First-principles data

α-quartz SiO2(10-10) (7.6 vicinal silanols nm⁻²), band of the Si-O stretch of OH bonded to Si (mixed with the motion of the slab's own bonds; bend of OH bonded to Si; the 2nd highest in wavenumber of 3 such; 2 modes per cell) at the reacting site after the step O-H* + HfCl4 → O-HfCl3* + HCl, A_cell = 1.3 nm² / DFT-PBEsol (remark: such values missed their lab check in r2SCAN+rVV10; the product may have lower forms; less sure, as it couples to atoms that were held) / harmonic vibrational frequency (intensity-weighted average): 913 1/cm